Within r2SCAN, the (110) facet of Pd₅TaZn₄ (P4/mmm) (4.0 Å slab) is found to have a mean nearest-neighbor separation of 2.635 Å, a film thickness (nucleus to nucleus) of 2.109 Å and a shortest interatomic distance d_min of 2.617 Å.
A film with its surfaces parallel to the (001) planes of C₅NbTa₄ (ca. 9 Å thick, outermost tantalum exchanged for hafnium) was studied in PBEsol, where its mean nearest-neighbor separation equals 2.180 Å, its geometric thickness (center to center of the outermost atoms) equals 6.843 Å and its substituent–host NN distance in the slab equals 2.181 Å.